First-principles data

## B3 AlSb, interstitial Mg atom (Mg(i)), with the pure elements as reservoirs
hybrid DFT (HSE06) results
remark: a lower state may be missing; not checked against measurements
defect formation enthalpy with the Fermi energy at midgap: 1.56 eV
thermodynamically stable charge state at E_F = E_VBM + E_g/2: 2 e
energy of formation for net charge +2 with the electron chemical potential at the VBM: -0.20 eV

## V_O in low-density a-InGaZnO4 (5.53 g/cm³), Fermi level at the conduction band minimum, against ½O2
HISS results
remark: a learned potential made the glass; not checked against measurements; some of its traps are shallow in r2SCAN, and may ionise in a larger cell
formation energy spread (1σ) over sites at charge 0: 0.52 eV

## CH2CHCHC* → CHCHCHC* + H* on Al/Sc-terminated Al3Sc(111)
rev-vdW-DF2 results
remark: not checked against measurements
reaction energy at infinite separation of the adsorbed species: -0.30 eV

## TiCl4 on an otherwise clean Co(0001) surface, coverage 1.19 per nm², intact
r²SCAN+rVV10 results
remark: this method missed its lab check
E_ads (negative for stable adsorption): -2.69 eV

## Ruddlesden-Popper phase Sr4Ti3O10, (001) film at +3% biaxial strain, space group Aea2, the ideal Ruddlesden-Popper cell's axes a ≤ b, single domain at 0 K and fixed strain
DFT (LDA) results
remark: the same calculation in r2SCAN+rVV10 missed its lab check; the Ruddlesden-Popper cell can't hold tilts that may lower it; the cell is polar, so this may be a frozen ferroelectric's response
out-of-plane dielectric constant between fields of ±1 MV/cm: 25.3
through-thickness polarization induced by a 1 MV/cm field: 2.15 μC/cm2
energy-storage density W at 1 MV/cm normal to the film: 1.08 J/cm³

## otherwise hydrogen-terminated Si(001) 2x1 surface, reaction SiH2CH3* → SiH* + CH4(g) (elimination from an adsorbed fragment; the group's CH3 leaves with one of its own H atoms) at the two atoms of one dimer (Ge-SiH2CH3 and Ge-H), 2.36 nm² cell
transition-state theory on ωB97M-V//r²SCAN+rVV10 results
remark: not checked against measurements
log10(k/s⁻¹) at 400 °C: -8.7
log10(k/s⁻¹) at 600 °C: -3.6
log10(k/s⁻¹) at 800 °C: -0.5
log10(k/s⁻¹) at 1000 °C: 1.7

## indium zinc oxide (amorphous, 1 In per 5 Zn), O atom (bonded to 1 In and 3 Zn at 2.03 to 2.21 Å), defect-free, quenched sample 2
LAK on r²SCAN geometries results
remark: such values missed their lab check; a learned potential made the glass
¹⁷O quadrupolar coupling constant C_Q: -2.01 MHz

## aqueous-phase Si–H scission of SiF3-H by HF, 3 further explicit waters, etchant at 1 mol/L, associative path
DLPNO-CCSD(T)/CBS//B3LYP-D4 plus ωB97M-V/SMD solvation results
remark: this method missed its lab check; in ωB97M-V/SMD it lies below a neighboring minimum, so is no barrier from that side
Gibbs energy change at 25 °C on going from the separated reactants to transition state 1 (Si-F formation accompanied by 2 H transfers): 33.3 kJ/mol